DFT results

LAK gives Pb$_{3}$La$_{4}$ (#220) (r2SCAN-optimized geometry) (remark: its Fermi surface is small, so slight doping could change this greatly; it has a gap, or nearly one, in some functional, so may be no metal) a mean Fermi velocity of 3.64 ×10⁵ m/s. DFT (PBEsol) gives cubic AlPt$_{3}$ (r2SCAN-optimized geometry) (remark: the lattice has imaginary phonons at 295 K in one or more functionals) a mean Fermi velocity of 4.28 ×10⁵ m/s.